Si(100)-(2×1) with two H per dimer, one on each dimer atom, reaction Mo(PhEt)2 → Mo(PhEt)* + PhEt (with further changes of bonds; Mo(PhEt)2 = bis(ethylbenzene)molybdenum), cell footprint 1.18 nm², gas pressure set to 10 Pa; transition-state theory on r2SCAN+rVV10 (remark: this method missed its lab check on sticking probabilities; a lower path may exist; a structure isn't fully relaxed; an electron probably moves on adsorption; crowded by its periodic images; from a constrained structure, not a true saddle; other bonds change too; with estimated vibrations); log10 of the net rate per site in s⁻¹ at 150 °C, ignoring competing reactions: -18.8; log10 of the net rate per site in s⁻¹ at 250 °C, ignoring competing reactions: -15.5; log10 of the net rate per site in s⁻¹ at 350 °C, ignoring competing reactions: -13.2; log10 of the net rate per site in s⁻¹ at 450 °C, ignoring competing reactions: -11.6